Calculated properties

Compound  Space group  System  Theory  Remark  Result
ScAl  Pm-3m  Y on Al's site  r2SCAN  -  Y Bader charge 0.90 e; local magnetic moment on Y 0.68 μB; Ω_rel 22.5 Å³; nearest Y–Sc separation 3.02 Å; nearest Y–Al separation 3.26 Å
gaseous nPrCHO  -  name: butanal  binary-encounter-Bethe (BEB) theory on G0W0 levels//ωB97X-D3(BJ)  not checked against measurements  total electron impact ionisation cross-section at 12 eV 0.156 Å²; total electron impact ionisation cross-section at 15 eV 1.06 Å²; total electron impact ionisation cross-section at 20 eV 3.61 Å²; total electron impact ionisation cross-section at 30 eV 7.71 Å²; total electron impact ionisation cross-section at 50 eV 11.3 Å²; total electron impact ionisation cross-section at 70 eV 12.2 Å²
layered hexagonal ZnO with Sc donors on 12.5% of the cation sublattice and compensating metal-site vacancies on 6.25% of it, flat layers imposed  -  stress-free, Zn₃₉Sc₆O₄₈ SQS supercell, one configuration  r2SCAN+rVV10  not checked against measurements  E − Ewz 38.7 meV per formula unit
monoclinic hafnium oxide  -  hydrogen in an interstitial position next to tungsten replacing hafnium, N↑ − N↓ equivalent to 0 μB at q = +3 and 1 μB at q = +2  HISS  the pair isn't bound at some charges; such barriers missed their lab check, and real ones can be far lower  classical electron-capture energy barrier from the crossing of the configuration-coordinate curves, initial charge +3 1.68 eV; Marcus-theory energy barrier to electron capture, initial charge +3 1.74 eV